NMe3 adsorbed on amorphous SiO2 with 4.1 Si-CH3 per nm², molecular adsorbate, areal density 0.69 nm⁻² by ωB97M-V//r2SCAN+rVV10 (remark: not checked against measurements; one small patch, and a learned potential made the glass) -> adsorption energy, negative when adsorption is favourable -0.57 eV